Computed values

Task: estimate the r²SCAN, under hydrostatic pressure result for CaCu2S2 (space group P-3m1, no. 164).
Answer: bulk modulus under hydrostatic pressure 84 GPa

Q: What does r²SCAN+rVV10, under hydrostatic pressure give for sodium lanthanum oxide (NaLaO2) (space group I41/amd, no. 141)?
A: The bulk modulus under hydrostatic pressure is 76 GPa.

Q: What does r²SCAN+rVV10, under hydrostatic pressure give for CuMg2GaS4 (space group I-4, no. 82)?
A: The bulk modulus under hydrostatic pressure is 73 GPa.

Task: estimate the r²SCAN, under hydrostatic pressure result for RbLaF4 (space group I41/amd).
Answer: bulk modulus under hydrostatic pressure 61 GPa

Q: What does r²SCAN, under hydrostatic pressure give for Cr2MnB3 (space group Cmcm)?
A: The bulk modulus under hydrostatic pressure is 255 GPa.

Q: What does r²SCAN+rVV10, under hydrostatic pressure give for AgI (space group Fm-3m)?
A: The bulk modulus under hydrostatic pressure is 43 GPa.

Q: What does r²SCAN, under hydrostatic pressure give for RbBi2F7 (space group Cmm2, no. 35)?
A: The bulk modulus under hydrostatic pressure is 30 GPa.

Task: estimate the r²SCAN, under hydrostatic pressure result for CuRu2O6 (space group P42/mnm, no. 136).
Answer: bulk modulus under hydrostatic pressure 218 GPa